DFT results

interstitial hydrogen in amorphous indium magnesium oxide (In:Mg = 5:1) was studied in r²SCAN (remark: a learned potential made the glass; the activation energy is too high, to judge by measurements on In-Ga-Zn oxides), where its standard deviation over samples of the long-range migration barrier from the deepest site (charge +1) equals 0.27 eV.
Within HSE, interstitial hydrogen in amorphous indium germanium oxide (In:Ge = 5:1) (remark: a learned potential made the glass; the activation energy is too high, to judge by measurements on In-Ga-Zn oxides) is found to have a standard deviation over samples of the long-range migration barrier from the deepest site (charge +1) of 0.17 eV.